Simulation summary

4H-SiC, O-O pair (O_C–O_i), 4H polytype, charge +1, spin 1/2, on the hexagonal site of C, about Cs symmetry, nucleus: Si with 4 C at 1.87 to 1.89 Å, 2.98 Å from the atom with the most spin; DD-PBE0 on HSE06 geometries (remark: this charge is never the stable one); N↑ − N↓ in the atom's Voronoi cell: 0.030 electrons
diamond cubic Si (Fd-3m), Al on Si's site next to Ga on Si's site, charge -1, spin 1/2, about C3v symmetry, nucleus: Si with 4 Si at 2.35 to 2.36 Å, 3.71 Å from the atom with the most spin, mean of 3 alike; HSE06 hybrid DFT; N↑ − N↓ in the atom's Voronoi cell: 0.031 electrons; atomic s spin population ρs (PAW sphere): 0.002 electrons; PAW-sphere p spin population of the atom: 0.011 electrons; integrated d spin density inside the atomic PAW sphere: 0.001 electrons
HfO2 (Pca2_1), vacancy-vacancy pair (VO–VO), charge +1, spin 1/2, on the O site with 3 Hf at a mean 2.10 Å and the O site with 4 Hf at a mean 2.18 Å, about C1 symmetry, nucleus: Hf with 5 O at 2.03 to 2.22 Å, 3.85 Å from the atom with the most spin; r2SCAN on HSE06 geometries (remark: the electron may be partly the host's own); N↑ − N↓ in the atom's Voronoi cell: 0.143 electrons
sinoite (Si2N2O), Ti replacing Si (TiSi), charge -1, spin 1/2, about C1 symmetry, nucleus: Ti with 1 O at 1.84 Å and 3 N at 1.95 to 1.97 Å, part of the defect and with the most spin; DD-PBE0 on HSE06 geometries; N↑ − N↓ in the atom's Voronoi cell: 0.882 electrons
β-Si3N4, Ge-vacancy pair (GeSi–VSi), charge -1, spin 1/2, about C1 symmetry, nucleus: Si with 4 N at 1.69 to 1.74 Å, 1.69 Å from the atom with the most spin; DD-PBE0 on HSE06 geometries; N↑ − N↓ in the atom's Voronoi cell: 0.011 electrons
α-quartz SiO2, As-N pair (AsSi–NO), charge -1, spin 1/2, about C1 symmetry, nucleus: Si with 4 O at 1.60 to 1.63 Å, 3.08 Å from the atom with the most spin; r2SCAN on HSE06 geometries (remark: this charge is never the stable one); N↑ − N↓ in the atom's Voronoi cell: 0.001 electrons